Calculated properties

Q: What does r²SCAN on r²SCAN+rVV10 geometries give for a surface Al atom (bonded to 3 O, and to N of the adsorbate; 0.4 Å above the adsorbate-free surface's top heavy atom) beside intact adsorbed SiMe3(NHSiMe3) on bare α-Al2O3(0001) (coverage 0.73 per nm²)?
A: The ground-state q_Bader(Al) is 2.47 e and the final-state Bader charge of Al, including the core-hole charge is 2.91 e.